Simulation summary

When ordered PbS0.5Se0.5 (100) in Pmn21 (6.4 Å film) is calculated with DFT-PBEsol, the surface energy is 0.51 J/m². When IrNiCu2 (110) in P4mm (7.4 Å film) is calculated with hybrid DFT (HSE06) (remark: doubtful: it includes the strain energy of another functional's geometry), the surface energy is 2.02 J/m². We ran DFT-PBEsol on Zr3In2Al (110) in P4/mmm (8.7 Å film) and found that its surface energy is 1.49 J/m². When MgZrPdZn (110) in F-43m (13.7 Å film) is calculated with PET-OMat-S (machine-learned potential), the surface energy is 1.30 J/m². We ran DFT-PBEsol on HfFeB4 (110) in Cmmm (11.1 Å film) and found that its surface energy is 3.48 J/m². When CoPtNi2 (110) in P4mm (5.5 Å film) is calculated with SevenNet-l3i5 (machine-learned potential), the surface energy is 2.04 J/m². We ran optPBE-vdW on Y2ZrCo2 (100) in Immm (7.5 Å film) (remark: doubtful: it includes the strain energy of another functional's geometry) and found that its surface energy is 1.48 J/m². When RhIn2 (111) in Fm-3m (10.9 Å film) is calculated with DFT-PBEsol, the surface energy is 0.94 J/m².